Calculated properties

formula; system; functional; remark; result
rocksalt MgO/BeO (110) superlattice; alternating blocks of 2 and 2 cation layers, unstressed cell, SG P1; DFT-PBEsol; "not checked against measurements; the rock-salt cell is probably only metastable"; calculated band gap 4.55 eV
HfF4 adsorbed on bare Cu(111); coverage 1.14 per nm², intact; r²SCAN+rVV10; -; "shortest adsorbate–surface Hf–Cu distance 2.94 Å; shortest adsorbate–surface F–Cu distance 2.15 Å; largest Δr(Hf–F) upon adsorption 0.106 Å"